Calculated properties

r2SCAN+rVV10 run on NbCl5 adsorbed on bare monoclinic ZrO2(-111), coverage 0.75 per nm², intact finished: shortest Cl-Zr bond length between adsorbate and surface = 2.72 Å, shortest Nb-O bond length between adsorbate and surface = 1.86 Å, largest change in d(Nb–Cl) from the free to the adsorbed molecule = 0.220 Å